Calculated properties

r2SCAN+rVV10 run on Cs4ThO4 (space group C2/m) finished: occupation n_2p per O atom = 5.0, occupied O 2p band centre relative to the VBM = -1.08 eV